| formula | case | method | remark | result |
|---|---|---|---|---|
| amorphous SiO2 surface with an OH density of 4.1 nm⁻² | HfI4 adsorbed on a full inhibitor layer of (dimethylamino)trimethylsilane (bound by SiMe3(NMe2) + H* → SiC3H9* + C2H7N; 2.8 per nm²), less one molecule per cell,, 1.45 nm² periodic slab model | r2SCAN+rVV10 | one patch of a glass that a learned potential made; the slab has a lower form | shortest distance from the molecule's Hf to the surface's O 2.31 Å; height of the precursor's Hf above the undisturbed layer's top heavy atom 0.0 Å; net Bader charge of the adsorbed molecule 0.05 e |
| amorphous TiO2 with 4.1 OH per nm² | tetrakis(dimethylamido)hafnium adsorbed on a full inhibitor layer of acetic acid (bound by AcOH + OH* → C2H3O2* + H2O; 4.1 per nm²), less one molecule per cell,, 1.46 nm² cell | r2SCAN+rVV10 | one patch of a glass that a learned potential made | shortest distance from the molecule's Hf to the surface's O 2.40 Å; height of the precursor's Hf above the undisturbed layer's top heavy atom 1.5 Å; net Bader charge of the adsorbed molecule 0.05 e |
| amorphous HfO2 surface with an OH density of 6.7 nm⁻² | HfI4 adsorbed on a full inhibitor layer of trimethoxy(propyl)silane (bound by Si(nPr)(OMe)3 + H* → SiC5H13O2* + CH4O; 2.5 per nm²), less one molecule per cell,, 1.19 nm² periodic slab model | r2SCAN+rVV10 | one patch of a glass that a learned potential made | shortest distance from the molecule's Hf to the surface's O 2.05 Å; height of the precursor's Hf above the undisturbed layer's top heavy atom -1.0 Å; net Bader charge of the adsorbed molecule -0.04 e |
| amorphous WO3 surface bearing 4.1 OH groups per square nanometer, a model of the native oxide on W metal | tetrakis(ethylmethylamido)hafnium adsorbed, 1.46 nm² periodic slab model | r2SCAN+rVV10 | one patch of a glass that a learned potential made | shortest distance from the molecule's Hf to the surface's O 2.20 Å; shortest distance from the molecule's N to the surface's W 2.16 Å; elongation of the molecule's most stretched Hf-N bond on adsorption 14 %; net Bader charge of the adsorbed molecule 0.36 e |
| Cu2O(100) with 5.6 bridging OH per nm² (a model of copper's native oxide) | (cyclopentadienyl)trimethoxohafnium adsorbed, 1.43 nm² cell | r2SCAN+rVV10 | - | shortest distance from the molecule's Hf to the surface's O 2.27 Å; shortest distance from the molecule's O to the surface's H 1.88 Å; elongation of the molecule's most stretched Hf-O bond on adsorption 7 %; net Bader charge of the adsorbed molecule -0.05 e |
| TiN(111) capped by 1 ML O in the next-layer N positions, with one in three O bearing H | (cyclopentadienyl)trimethoxohafnium adsorbed, 0.93 nm² periodic slab model | r2SCAN+rVV10 | crowded by its periodic images | shortest distance from the molecule's Hf to the surface's O 2.10 Å; shortest distance from the molecule's O to the surface's H 1.08 Å; elongation of the molecule's most stretched Hf-O bond on adsorption 11 %; net Bader charge of the adsorbed molecule 0.14 e |